Calculated properties

Task: estimate the TASK on r2SCAN+rVV10 geometries result for the NbN/o-HfO₂/NbN stack in short circuit ((001)-oriented Pca2_1 film, N-terminated (111) electrodes) (8 cation planes thick, rock-salt NbN strained to fit the film, abrupt single-domain model, polarization counted from cubic fluorite) (remark: the same calculation in HSE06 missed its lab check; an electrode reconstructed).
Answer: electron barrier height for polarization directed away from the interface 3.62 eV, electron Schottky barrier height with polarization pointing toward the interface 4.78 eV, hole barrier height for polarization directed away from the interface 2.33 eV and hole injection barrier at the electrode to which the polarization points 1.16 eV

Q: What does r2SCAN+rVV10 give for a shorted capacitor of wurtzite Al0.67Sc0.33N (0001) between Al(001) electrodes (8 cation planes thick, ordered alloy with zigzag chains of the rarer cation, fcc Al strained to fit the film, abrupt single-domain model) (remark: the same calculation in HSE06 missed its lab check; an electrode reconstructed)?
A: The electron barrier height for polarization directed away from the interface is 0.56 eV, the electron Schottky barrier height with polarization pointing toward the interface is 1.21 eV, the hole barrier height for polarization directed away from the interface is 2.81 eV and the hole injection barrier at the electrode to which the polarization points is 2.16 eV.

Task: estimate the r2SCAN+rVV10 result for a shorted capacitor of polar (Pca21) Hf0.5Zr0.5O2 (001) between Mo(110) electrodes (8 cation planes thick, ordered alloy, bcc Mo strained to fit the film, abrupt single-domain model, polarization counted from cubic fluorite, with 1/2 O added and 1/2 H added for each outermost cation at its top interface, polarized toward the top interface) (remark: the same calculation in HSE06 missed its lab check).
Answer: electron barrier height for polarization directed away from the interface 1.61 eV, electron Schottky barrier height with polarization pointing toward the interface 1.48 eV, hole barrier height for polarization directed away from the interface 3.00 eV and hole injection barrier at the electrode to which the polarization points 3.13 eV

Q: What does HSE06 band edges on the r2SCAN+rVV10 line-up give for a thin-film Al₀.₆₇Sc₀.₃₃N(0001) capacitor (wurtzite phase, SrO-terminated SrNbO₃(001) electrodes, short-circuited) (8 cation planes thick, ordered alloy with zigzag chains of the rarer cation, cubic perovskite SrNbO3 strained to fit the film, abrupt single-domain model) (remark: this method missed its lab check; an electrode reconstructed; carriers spilled into the film in r2SCAN+rVV10, so barriers and fields reflect a pinned band edge, not the interface)?
A: The electron barrier height for polarization directed away from the interface is 1.73 eV, the electron Schottky barrier height with polarization pointing toward the interface is -0.65 eV, the hole barrier height for polarization directed away from the interface is 1.60 eV and the hole injection barrier at the electrode to which the polarization points is 3.98 eV.

Q: What does PBEsol on r2SCAN+rVV10 geometries give for a shorted capacitor of tetragonal (P4mm) PbTiO3 (001) between RuO2-ended SrRuO3(001) electrodes (17 cation planes thick, ending in PbO, cubic perovskite SrRuO3 strained to fit the film, abrupt single-domain model) (remark: the same calculation in HSE06 missed its lab check; a band edge is near the Fermi level in r2SCAN+rVV10, so carriers may spill into the film)?
A: The electron barrier height for polarization directed away from the interface is 1.04 eV, the electron Schottky barrier height with polarization pointing toward the interface is -0.14 eV, the hole barrier height for polarization directed away from the interface is 0.60 eV and the hole injection barrier at the electrode to which the polarization points is 1.78 eV.

Task: estimate the PBEsol on r2SCAN+rVV10 geometries result for t-PbTiO₃(001) (space group P4mm) between Ni-terminated NiAl(001) electrodes in short circuit (17 cation planes thick, ending in PbO, CsCl-type NiAl strained to fit the film, abrupt single-domain model) (remark: the same calculation in HSE06 missed its lab check; a band edge may be pinned at the Fermi level).
Answer: electron barrier height for polarization directed away from the interface 0.93 eV, electron Schottky barrier height with polarization pointing toward the interface 0.30 eV, hole barrier height for polarization directed away from the interface 0.74 eV and hole injection barrier at the electrode to which the polarization points 1.38 eV

Task: estimate the LDA on r2SCAN+rVV10 geometries result for the Ir(111)/wz-Al₀.₆₇Sc₀.₃₃N(0001)/Ir(111) heterostructure under short-circuit conditions (8 cation planes thick, ordered alloy with zigzag chains of the rarer cation, fcc Ir strained to fit the film, abrupt single-domain model) (remark: the same calculation in HSE06 missed its lab check).
Answer: electron barrier height for polarization directed away from the interface 1.24 eV, electron Schottky barrier height with polarization pointing toward the interface 1.63 eV, hole barrier height for polarization directed away from the interface 1.55 eV and hole injection barrier at the electrode to which the polarization points 1.15 eV

Task: estimate the LDA on r2SCAN+rVV10 geometries result for a shorted capacitor of polar (Pca21) ZrO2 (001) between V-ended VN(111) electrodes (8 cation planes thick, rock-salt VN strained to fit the film, abrupt single-domain model, polarization counted from cubic fluorite) (remark: the same calculation in HSE06 missed its lab check; the electrode is strained by up to 5.0%).
Answer: electron barrier height for polarization directed away from the interface 0.95 eV, electron Schottky barrier height with polarization pointing toward the interface 1.15 eV, hole barrier height for polarization directed away from the interface 2.87 eV and hole injection barrier at the electrode to which the polarization points 2.67 eV

Q: What does r2SCAN+rVV10 give for a tetragonal BaTiO₃(001) film (space group P4mm) between two short-circuited RuO₂-terminated SrRuO₃(001) electrodes (17 cation planes thick, ending in BaO, at -3% biaxial strain, cubic perovskite SrRuO3 strained to fit the film, abrupt single-domain model) (remark: the same calculation in HSE06 missed its lab check; sensitive to the k-mesh; sensitive to spin; carriers spilled into the film in r2SCAN+rVV10, so barriers and fields reflect a pinned band edge, not the interface)?
A: The electron barrier height for polarization directed away from the interface is 1.32 eV, the electron Schottky barrier height with polarization pointing toward the interface is -0.12 eV, the hole barrier height for polarization directed away from the interface is 0.97 eV and the hole injection barrier at the electrode to which the polarization points is 2.41 eV.

Q: What does TASK on r2SCAN+rVV10 geometries give for the short-circuited W(110)/Pca2_1-Hf₀.₅Zr₀.₅O₂(001)/W(110) heterostructure (8 cation planes thick, ordered alloy, at +1% biaxial strain, bcc W strained to fit the film, abrupt single-domain model, polarization counted from cubic fluorite) (remark: the same calculation in HSE06 missed its lab check)?
A: The electron barrier height for polarization directed away from the interface is 1.91 eV, the electron Schottky barrier height with polarization pointing toward the interface is 2.26 eV, the hole barrier height for polarization directed away from the interface is 3.41 eV and the hole injection barrier at the electrode to which the polarization points is 3.06 eV.

Task: estimate the LDA on r2SCAN+rVV10 geometries result for t-BaTiO₃(001) (space group P4mm) between Rh-terminated RhAl(001) electrodes in short circuit (17 cation planes thick, ending in TiO2, CsCl-type RhAl strained to fit the film, abrupt single-domain model) (remark: the same calculation in HSE06 missed its lab check; the electrode is strained by up to 5.7%; carriers spilled into the film in r2SCAN+rVV10, so barriers and fields reflect a pinned band edge, not the interface).
Answer: electron barrier height for polarization directed away from the interface 0.15 eV, electron Schottky barrier height with polarization pointing toward the interface -0.27 eV, hole barrier height for polarization directed away from the interface 1.61 eV and hole injection barrier at the electrode to which the polarization points 2.03 eV

Q: What does PBEsol with a finer k-mesh on r2SCAN+rVV10 geometries give for a shorted capacitor of wurtzite Al0.67Sc0.33N (0001) on Pt(111) and under Ti-ended TiN(111) (8 cation planes thick, ordered alloy with zigzag chains of the rarer cation, fcc Pt and rock-salt TiN strained to fit the film, abrupt single-domain model, polarized toward the top interface) (remark: the same calculation in HSE06 missed its lab check; the top electrode is strained by up to 5.6%)?
A: The electron barrier height for polarization directed away from the interface is 1.56 eV, the electron Schottky barrier height with polarization pointing toward the interface is 1.44 eV, the hole barrier height for polarization directed away from the interface is 1.25 eV and the hole injection barrier at the electrode to which the polarization points is 1.37 eV.